Ni/Si-terminated NiSi(111) with one Ni atom 1.7 Å below the surface replaced by Zr, off-site relaxation of Zr, indices for a cell with b < a < c by rev-vdW-DF2 (remark: this method missed its lab check on pure metals; a whole plane shifted sideways, so it may depend on the slab's size; metastable, as a structure with a displaced host atom lies lower; reference state: metastable, as a structure with a displaced host atom lies lower) → segregation energy (from the like site 4.0 Å deep, negative if this site is favored) -1.25 eV
cubic Cu (space group Fm-3m, cubic), La_Cu at the ISF on the (111) plane by PBEsol on r2SCAN geometries (remark: not checked against measurements) → segregation energy (on the site nearest the fault plane, negative if bound) -0.134 eV
Ru (space group P63/mmc), Sb on Ru's site at the top of the slip by 1/3[-12-10] on (10-10) by PBEsol on r2SCAN geometries (remark: not checked against measurements) → segregation energy (on the site nearest the fault plane, negative if bound) -0.798 eV, segregation energy (on the lowest site near the fault, negative if bound) -0.821 eV
N in place of one Si atom 3.1 Å below the Si-terminated C54-TiSi2(111) surface, axes a < b < c, N relaxes off the site by BEEF-vdW on rescaled rev-vdW-DF2 geometries (remark: the same calculation in rev-vdW-DF2 missed its lab check on pure metals; the clean surface is partly reconstructed; a host atom moved far off its site; reference state: metastable, as a structure with a displaced host atom lies lower) → segregation energy (from the like site 4.4 Å deep, negative if this site is favored) -0.24 eV
cubic RuAl (space group Pm-3m, cubic), Nb_Al at the (112) APB, R = 1/2[11-1], after in-plane sliding away from the ideal structure by RPBE on r2SCAN geometries (remark: not checked against measurements; may be too low, as whole planes slid) → segregation energy (on the site nearest the fault plane, negative if bound) 0.286 eV, segregation energy (on the lowest site near the fault, negative if bound) 0.210 eV
cubic RhAl (space group Pm-3m, cubic), Ti_Rh at the (110) APB, R = 1/2[1-11], after in-plane sliding away from the ideal structure by r2SCAN (remark: not checked against measurements; the guest's magnetic state differs between sites) → segregation energy (on the site nearest the fault plane, negative if bound) -0.784 eV
hexagonal ZnO (space group P6_3mc, hexagonal), Sc replacing Zn at the I1 fault, (0001) plane,, in the q = +1 charge state by r2SCAN (remark: not checked against measurements) → segregation energy (on the site nearest the fault plane, negative if bound, from the side of the polar fault on which the guest's energy is lower) 0.018 eV, segregation energy (on the lowest site near the fault, negative if bound, from the side of the polar fault on which the guest's energy is lower) 0.002 eV
cubic Rh (space group Fm-3m, cubic), Ge substituting for Rh at the unstable stacking fault for 1/6[11-2] slip on (111) by r2SCAN (remark: not checked against measurements) → segregation energy (on the site nearest the fault plane, negative if bound) -0.146 eV, change in the fault energy per 1% of sites (estimated for a dilute random solution) -9.5 mJ/m²
Ni_Si in CoSi(100) (Co/Si-terminated, site depth 0.6 Å) by r2SCAN+rVV10 on rescaled rev-vdW-DF2 geometries (remark: the same calculation in rev-vdW-DF2 missed its lab check on pure metals; the slab may have a lower magnetic state) → segregation energy (from the like site 4.4 Å deep, negative if this site is favored) -0.04 eV
cubic Al (space group Fm-3m, cubic), Pb substituting for Al at the unstable stacking fault for 1/6[11-2] slip on (111) by r2SCAN (remark: not checked against measurements) → segregation energy (on the site nearest the fault plane, negative if bound) -0.219 eV, change in the fault energy per 1% of sites (estimated for a dilute random solution) -12.3 mJ/m²
cubic Mo (space group Im-3m, cubic), Hf substituting for Mo at the unstable stacking fault for 1/2[11-1] slip on (112) by r2SCAN (remark: not checked against measurements) → segregation energy (on the site nearest the fault plane, negative if bound) -0.203 eV
N-substituted NiAl(100) (Al-terminated, one Al → N, site depth 2.9 Å), N shifts off the site during geometry optimization by rev-vdW-DF2 (remark: this method missed its lab check on pure metals; run without spin, though it may be magnetic; a host atom moved far off its site; metastable, as a structure with a displaced host atom lies lower; reference state: run without spin, though it may be magnetic) → segregation energy (from the like site 5.7 Å deep, negative if this site is favored) -1.27 eV
hexagonal GaN (space group P6_3mc, hexagonal), Zn_Ga at the (0001) I2 stacking fault, in the q = -1 charge state by r2SCAN (remark: not checked against measurements) → segregation energy (on the site nearest the fault plane, negative if bound, from the side of the polar fault on which the guest's energy is lower) 0.078 eV, segregation energy (on the lowest site near the fault, negative if bound, from the side of the polar fault on which the guest's energy is lower) 0.004 eV
cubic Al3Sc (space group Pm-3m, cubic), substitutional Zr on the Al site at a superlattice intrinsic stacking fault on the (111) plane, one half-crystal displaced by 1/3[-1-12] relative to the other by r2SCAN (remark: not checked against measurements) → segregation energy (on the site nearest the fault plane, negative if bound) -0.152 eV, segregation energy (on the lowest site near the fault, negative if bound) -0.236 eV, change in the fault energy per 1% of sites (estimated for a dilute random solution) -20.0 mJ/m²
cubic Ta (space group Im-3m, cubic), Li substituting for Ta at the unstable stacking fault for 1/2[1-11] slip on (110) by r2SCAN (remark: not checked against measurements) → segregation energy (on the site nearest the fault plane, negative if bound) -0.230 eV, change in the fault energy per 1% of sites (estimated for a dilute random solution) -11.8 mJ/m²
hexagonal SiC (space group P6_3mc, hexagonal), substitutional P on the Si site at the (3,1) single Shockley stacking fault on the (0001) plane, 4H polytype, Zhdanov notation read towards the Si face, charge state +1 by HSE06 on r2SCAN geometries (VASP) (remark: not checked against measurements; uncertain by about 0.005 eV from the potential step across the fault) → segregation energy (on the site nearest the fault plane, negative if bound, from the bulk's cubic site, from the side of the polar fault on which the guest's energy is lower) 0.040 eV, segregation energy (on the lowest site near the fault, negative if bound, from the bulk's cubic site, from the side of the polar fault on which the guest's energy is lower) -0.001 eV
hexagonal AlN (space group P6_3mc, hexagonal), Sn replacing Al at the I1 fault, (0001) plane,, in the q = +1 charge state by PBEsol on r2SCAN geometries (remark: not checked against measurements) → segregation energy (on the site nearest the fault plane, negative if bound, from the side of the polar fault on which the guest's energy is lower) 0.006 eV, segregation energy (on the lowest site near the fault, negative if bound, from the side of the polar fault on which the guest's energy is lower) 0.004 eV
cubic Ge (space group Fd-3m, cubic), Cu interstitial at the (111) intrinsic stacking fault, in the q = +1 charge state by PBEsol on rescaled r2SCAN geometries (VASP) (remark: not checked against measurements) → segregation energy (on the lowest site in the fault, negative if bound) -0.142 eV
cubic Ir (space group Fm-3m, cubic), Mo substituting for Ir at the unstable stacking fault for 1/6[11-2] slip on (111) by r2SCAN (remark: not checked against measurements) → segregation energy (on the site nearest the fault plane, negative if bound) 0.044 eV, segregation energy (on the lowest site near the fault, negative if bound) -0.163 eV, change in the fault energy per 1% of sites (estimated for a dilute random solution) -5.0 mJ/m²
cubic ZnTe (space group F-43m, cubic), Li_Zn at the ISF on the (111) plane, in the q = -1 charge state by HSE06 on r2SCAN geometries (remark: not checked against measurements) → segregation energy (on the site nearest the fault plane, negative if bound, from the side of the polar fault on which the guest's energy is lower) 0.003 eV
InN (space group P63mc), Si on In's site at the I2 stacking fault on (0001), charge +1 by HSE06 on r2SCAN geometries (remark: not checked against measurements) → segregation energy (on the site nearest the fault plane, negative if bound, from the side of the polar fault on which the guest's energy is lower) 0.132 eV, segregation energy (on the lowest site near the fault, negative if bound, from the side of the polar fault on which the guest's energy is lower) -0.005 eV
cubic Pt (space group Fm-3m, cubic), Pb substituting for Pt at the unstable stacking fault for 1/6[11-2] slip on (111) by PBEsol on r2SCAN geometries (remark: not checked against measurements) → segregation energy (on the site nearest the fault plane, negative if bound) -0.256 eV
hexagonal Hf (space group P6_3/mmc, hexagonal), Zr_Hf at the (0001) I2 stacking fault by PBEsol on r2SCAN geometries (remark: not checked against measurements) → segregation energy (on the site nearest the fault plane, negative if bound) -0.023 eV
cubic W (space group Im-3m, cubic), calcium on a tungsten site at a coherent twin boundary (CTB) on (112) by PBEsol on r2SCAN geometries (remark: not checked against measurements; the reference site may not be converged) → segregation energy (on the site nearest the fault plane, negative if bound) -0.085 eV, segregation energy (on the lowest site near the fault, negative if bound) -0.214 eV